DFT results

## 4H-silicon carbide (P6_3mc, no. 186), substitutional Sc on the C site, on the 2b site with 4 Si neighbours at a mean 1.88 Å
HSE06 results
minimum Sc–Si interatomic distance in charge state 0: 2.21 Å
off-center displacement of Sc (charge state 0): 1.45 Å
minimum Sc–C interatomic distance in charge state -1: 2.28 Å
off-center displacement of Sc (charge state -1): 1.38 Å